DFT results

r2SCAN with HSE06 band edges run on Ca3HfZr2N6 [C2/m], Zr_Hf, growth conditions most conducive to defect formation finished: formation energy with Fermi level at valence band top (charge 0) = -0.01 eV
r2SCAN with HSE06 band edges run on Li8Nb2O9 [P-1], Nb_Li, 2i site at (0.29, 0.63, 0.05), under the growth conditions most favorable for the defect (remark: further charges may be stable) finished: formation energy with Fermi level at valence band top (charge +3) = -9.53 eV, formation energy with Fermi level at valence band top (charge +2) = -6.26 eV, formation energy with Fermi level at valence band top (charge +1) = -2.16 eV, formation energy with Fermi level at valence band top (charge 0) = 1.95 eV, formation energy with Fermi level at valence band top (charge -1) = 6.67 eV, formation energy with Fermi level at valence band top (charge -2) = 11.53 eV
r2SCAN with HSE06 band edges run on Ca2(C2O4)Cl2·2H2O [C2/m], S on O's site, site 8j at 0.11 0.32 0.99, in equilibrium with the phases into which the crystal would decompose (remark: further charges may be stable) finished: formation energy with Fermi level at valence band top (charge +2) = -0.03 eV
r2SCAN with HSE06 band edges run on YInF6 [Fm-3m], Mg_In, growth conditions most conducive to defect formation (remark: further charges may be stable) finished: formation energy with Fermi level at valence band top (charge 0) = 1.18 eV